First-principles data

## Hf2Pt3Cu [P4mm], (112) surface
DFT-r2SCAN results
surface energy: 1.94 J/m²

## cubic ZnHf3O [Pm-3m, no. 221], (1 0 0)-oriented surface
DFT-r2SCAN results
surface energy: 1.45 J/m²

## monoclinic Ga3YN4 [Cm, no. 8], (1 1 -1)-oriented surface
DFT-r2SCAN results
surface energy: 1.23 J/m²

## orthorhombic Ga2TaHf3 [Fmm2, no. 42], (0 1 0)-oriented surface
DFT-r2SCAN results
surface energy: 2.47 J/m²

## tetragonal AlFe8 [I4/mmm, no. 139], (2 1 1)-oriented surface
DFT-r2SCAN results
surface energy: 2.48 J/m²

## rhombohedral Cu9S5, (01-15)-oriented surface
DFT-r2SCAN results
surface energy: 0.10 J/m²

## tetragonal Ga2Ta3 [P4/mbm, no. 127], (1 0 0)-oriented surface
DFT-r2SCAN results
surface energy: 2.61 J/m²

## Ta2BC [Cmcm], (111) surface
DFT-r2SCAN results
surface energy: 2.27 J/m²